| crystal | space group | system | method | remark | result |
|---|---|---|---|---|---|
| NiCrO4 | Cmcm, No. 63 | (110) surface plane, O-terminated, with Cr and 2 O beneath | r²SCAN+U | - | surface relaxation Δz of the outer O atoms (relative to the slab center, outward positive) -0.10 Å |
| cubic In2O3 | - | carbon replacing oxygen complexed with hafnium replacing indium | HSE06 | C_O–Hf_In(+2) has rearranged away from the named sites | M_tot (q = +2) 1 μB |
| beta-Li3PO4 | - | promethium replacing lithium, Wyckoff site 2a, x = 0, y = 0.16, z = 0 | HSE06 | 4f levels left out | ε(0/+2) − Ev 5.20 eV; Ec − ε(0/+2) 2.81 eV; ε(-1/0) − Ev 7.28 eV; Ec − ε(-1/0) 0.73 eV; ε(-2/-1) − Ev 7.39 eV; Ec − ε(-2/-1) 0.62 eV |
| alpha-P3N5 | C2/c, No. 15 | silicon replacing nitrogen, site (0.14, 0.36, 0.9), multiplicity 8, Wyckoff letter f | r²SCAN with HSE06 band edges | - | ε(+2/+3) − Ev 0.36 eV; Ec − ε(+2/+3) 4.70 eV; ε(+1/+2) − Ev 0.98 eV; Ec − ε(+1/+2) 4.07 eV; ε(0/+1) − Ev 1.17 eV; Ec − ε(0/+1) 3.89 eV |
| GeSb2Te4 | R3m, No. 160 | antimony antisite on the germanium site, Δμ at the growth limit of lowest defect ΔHf | r²SCAN+rVV10 with HSE06 band edges | - | formation energy (charge +1, Fermi level at VBM) 0.10 eV; formation energy (charge 0, Fermi level at VBM) 0.51 eV |
| Cs2Pd(N3)4 | P21/c, No. 14 | cesium monovacancy | r²SCAN with HSE06 band edges | further charges may be stable | N_unpaired (q = 0) 1; N_unpaired (q = -1) 0.00 |
| Dy4B4O11F2 | C2/c | (001) surface, ending in B over O and O | r²SCAN | - | surface energy 0.89 J/m^2 |
| Cu2MnSiSe4 | Pmn21 | neutral Se vacancy, site 2a at 0 0.65 0.62, Se-rich | r²SCAN | - | ΔEf without atomic relaxation 3.80 eV; variation of the total magnetic moment 0.0 μB |
| BeGeN2 | Pna21, No. 33 | lithium replacing beryllium, in equilibrium with the competing phases the host would decompose into | r²SCAN with HSE06 band edges | further charges may be stable | formation energy (charge 0, Fermi level at VBM) 2.71 eV; formation energy (charge -1, Fermi level at VBM) 3.46 eV |
| hexagonal WC | P-6m2 | dilute Ge solute | r²SCAN | it replaces C; with a chemical potential of -0.35 eV for the replaced atom | enthalpy of solution from the pure element 4.26 eV |
| NbPd3Zn2 | P4/mmm, No. 123 | (001) surface plane, terminated by half a plane of Pd, with Zn, Pd and Nb beneath | r²SCAN | - | surface relaxation Δz of the outer Pd atoms (relative to the slab center, outward positive) -0.30 Å |
| monoclinic HfO2 | P21/c, No. 14 | sulfur replacing oxygen complexed with strontium replacing hafnium | HSE06 | S_O–Sr_Hf(+4) may not be converged | M_tot (q = +4) 0 μB |